## Sc6ReTe2 (space group P-62m)
r2SCAN, from the Fermi surface results
average plasma frequency: 1.91 eV

## LiIr2Ga (space group Fm-3m)
r2SCAN, from the Fermi surface results
average plasma frequency: 8.46 eV

## Zr8Ti2Sb7 (zirconium titanium antimonide) (space group P312)
r2SCAN, from the Fermi surface results
average plasma frequency: 2.03 eV

## LaScGe (lanthanum scandium germanide) (space group I4/mmm)
r2SCAN+rVV10, from the Fermi surface results
average plasma frequency: 2.10 eV

## NaLaW2O6 (sodium lanthanum tungsten oxide) (space group Fm-3m)
r2SCAN, from the Fermi surface results
average plasma frequency: 5.07 eV

## Pr2Pt8B (praseodymium platinum boride) (space group Amm2)
r2SCAN+rVV10, from the Fermi surface results
average plasma frequency: 3.49 eV

## MgHfBi (space group P4/nmm)
r2SCAN, from the Fermi surface results
average plasma frequency: 3.07 eV

## cubic Laves phase UOs2
r2SCAN, from the Fermi surface results
average plasma frequency: 2.68 eV

## WMnP (tungsten manganese phosphide) (space group Pnma)
r2SCAN, from the Fermi surface results
average plasma frequency: 2.70 eV

## Sr7Ti9P4O16 (space group P4/mmm)
r2SCAN, from the Fermi surface results
average plasma frequency: 2.06 eV

## LuCoC2 (lutetium cobalt carbide) (space group Amm2)
r2SCAN+rVV10, from the Fermi surface results
average plasma frequency: 2.64 eV

## KMo6S6 (potassium molybdenum sulfide) (space group P-6)
r2SCAN+rVV10, from the Fermi surface results
average plasma frequency: 1.86 eV